[r2SCAN+rVV10] NbTaTl2O2Br8 (space group P1, triclinic) (remark: doubtful: it includes the strain energy of another functional's geometry): energy of mixing from TlNbOBr4 and TlTaOBr4 in the C2 structure = 1.867 meV/atom